Computed values

Compound, Symmetry, Method, Remark, Result
tetragonal SrCu2Sb2, "P4/nmm, no. 129", DFT (r2SCAN), -, mean Bader effective charge Q_B of Sr 1.42 e; mean Bader effective charge Q_B of Cu -0.13 e; mean Bader effective charge Q_B of Sb -0.58 e
monoclinic C14H11CsO4, "C2/c, no. 15", r2SCAN+rVV10 shifted to the HSE06 gap, -, direct absorption edge (α = 1 μm⁻¹) 4.87 eV; calculated onset–gap separation (E_onset − E_gap) 0.10 eV; direct absorption edge (α = 10 μm⁻¹) 4.95 eV; direct-transition absorption coefficient α(589 nm) 0.00 per μm; ideal PCE at 0.5 μm absorber thickness (direct transitions only) 0.0 %
monoclinic Li4MgTeO6, "C2, no. 5", r2SCAN shifted to the HSE06 gap, -, refractive index at 589 nm nearly normal to the ab plane 1.76; index of refraction along b at a wavelength of 589 nm 1.77; RI at 589 nm (vibration direction 5° from a) 1.77
tetragonal LuNi2Ge2, "I4/mmm, no. 139", DFT (r2SCAN), "metallic, and in good metals electrons carry most of the heat", electronic thermal conductivity LσT at 300 K (Wiedemann–Franz) 32 W/mK; B/G 2.66; longitudinal elastic wave velocity (v_l) 4.63 km/s; transverse elastic wave velocity v_t 2.32 km/s; mean sound speed 2.60 km/s; θ_D 311 K; minimum lattice contribution to the thermal conductivity 0.83 W/mK
cubic Nd3Te4, "I-43d, no. 220", r2SCAN+rVV10, -, real part of the dielectric function at 633 nm 11; imaginary permittivity ε″ at 633 nm 2.8
monoclinic K2Li2USe4, "C2/m, no. 12", r2SCAN+rVV10, -, effective electron mass in the b direction 3.0 m_0; effective electron mass at 6° to the a direction 15 m_0
monoclinic EuGe2I6, "C2/m, no. 12", r2SCAN+rVV10, -, average volume per atom 38 Å³ per atom
hexagonal Ni3Pt, "P63/mmc, no. 194", DFT (r2SCAN), -, unscreened plasma energy of the conduction electrons 5.82 eV; localized surface plasmon resonance quality factor −ε_1/ε_2 at 633 nm 0.76; solar absorptivity of the opaque material 29 %; VLT (10 nm film) 22 %; energy width ΔE of the hyperbolic window 0.00 eV; ⟨ε_2^inter⟩ (800–2500 nm) 47
tetragonal LaRh2GeBi, "P4/nmm, no. 129", DFT (r2SCAN), -, Bi 6p PDOS at E_F (states/eV/Bi atom) 0.36
Rb4Sn3Cl10, I4/mmm, r2SCAN+rVV10, -, ΔE(VB1–VB2) 0.49 eV
monoclinic Ba2TiTe4, "P21/m, no. 11", r2SCAN+rVV10 shifted to the HSE06 gap, -, calculated onset–gap separation (E_onset − E_gap) 0.10 eV; direct absorption edge (α = 10 μm⁻¹) 2.26 eV; direct-transition absorption coefficient α(589 nm) 5.7 per μm; ideal PCE at 0.5 μm absorber thickness (direct transitions only) 22.8 %
monoclinic Ba2PtIn2, "C2/m, no. 12", DFT (r2SCAN), -, d_NN(Pt–In) 2.78 Å; d_NN(Ba–Pt) 3.33 Å
monoclinic Pa2OF8, "C2/m, no. 12", r2SCAN shifted to the HSE06 gap, -, index of refraction at 589 nm for light polarized 8° from the c-axis 1.62; index of refraction along b at a wavelength of 589 nm 1.64; RI at 589 nm (almost normal to the bc plane) 1.82
monoclinic Zr4CoBi, "P21/m, no. 11", DFT (r2SCAN), -, principal EFG component V_zz at the Co site 7.35 ×10²¹ V/m²; cobalt electric field gradient (EFG) asymmetry parameter 0.33; Co quadrupolar coupling constant C_Q (absolute value) 74.6 MHz; highest zero-field quadrupole resonance frequency of the Co nuclei 15.8 MHz; principal EFG component V_zz at the Bi site -26.5 ×10²¹ V/m²; bismuth electric field gradient (EFG) asymmetry parameter 0.93
monoclinic LiHfO(PO4), "C2/c, no. 15", DFT (r2SCAN), -, d_NN(P–O) 1.53 Å; d_NN(Li–O) 1.84 Å; d_NN(Hf–O) 2.00 Å
tetragonal YRuPtGe2, "I-4m2, no. 119", DFT (r2SCAN), -, mean Bader effective charge Q_B of Y 1.77 e; mean Bader effective charge Q_B of Ru -0.49 e; mean Bader effective charge Q_B of Pt -1.09 e; mean Bader effective charge Q_B of Ge -0.10 e
tetragonal YGaSn2, "I4/mmm, no. 139", DFT (r2SCAN), -, Y 4d PDOS at E_F (states/eV/Y atom) 0.36; Ga 4s PDOS at E_F (states/eV/Ga atom) 0.040; Ga 4p PDOS at E_F (states/eV/Ga atom) 0.22; Sn 5s PDOS at E_F (states/eV/Sn atom) 0.070; Sn 5p PDOS at E_F (states/eV/Sn atom) 0.20
RhPt6Cu, P4/mmm, DFT (r2SCAN), -, real part of the dielectric function at 633 nm -22; imaginary permittivity ε″ at 633 nm 26
orthorhombic PbSO3, "Pnma, no. 62", hybrid DFT (HSE06), -, calculated energy gap 5.0 eV
Ti2AlSi3, Amm2, DFT (r2SCAN), -, unscreened plasma energy of the conduction electrons 3.38 eV; smallest principal value of unscreened ħω_p 2.66 eV; lowest plasmon energy 18.69 eV; solar absorptivity of the opaque material 47 %; VLT (10 nm film) 21 %; energy width ΔE of the hyperbolic window 0.00 eV
YSnO2N, P63cm, DFT (r2SCAN), -, formation enthalpy -2.2 eV/atom
hexagonal ZrTa2AlC2, "P63/mmc, no. 194", DFT (r2SCAN), -, formation enthalpy -0.7 eV/atom
Rb3Y3PaSe8, R-3m, r2SCAN+rVV10, -, electron effective mass m* 0.94 m_0
L12 FePd3, "Pm-3m, no. 221", DFT (r2SCAN), -, mean Bader effective charge Q_B of Fe 0.84 e; mean Bader effective charge Q_B of Pd -0.28 e
monoclinic Re4Si7, "Cm, no. 8", DFT (r2SCAN), -, ΔE(VB1–VB2) 0.28 eV
cubic Fe2MnAl, "F-43m, no. 216", DFT (r2SCAN), -, "perceptual lightness L* 76; a* 0.00; CIELAB b* (+ yellow, − blue) 5; C* (CIELAB color) 5"
Cu3GeTe4, Pmn21, r2SCAN+rVV10, -, band center ε_5s − E_F of occupied Te states -11.54 eV; tellurium 5p occupation number per atom 4.5; band center ε_5p − E_F of occupied Te states -3.12 eV
tetragonal BaCa4Ge3, "P4/mmm, no. 123", DFT (r2SCAN), -, ⟨ε_2^inter⟩ (800–2500 nm) 6.7
tetragonal BaCoP, "P4/nmm, no. 129", r2SCAN+rVV10, -, incompressibility 34 GPa
tetragonal YSc5Rh4, "P4/mmm, no. 123", DFT (r2SCAN), -, Y 4d PDOS at E_F (states/eV/Y atom) 1.66; Sc 3d PDOS at E_F (states/eV/Sc atom) 0.51; Rh 4d PDOS at E_F (states/eV/Rh atom) 0.29
orthorhombic UO2Cl2, "Pnma, no. 62", DFT (r2SCAN), -, electron effective mass m* 23.00 m_0
scheelite-type NH4ReO4, "I41/a, no. 88", DFT (r2SCAN), -, "bandgap (r2SCAN, SOC not included) 4.64 eV"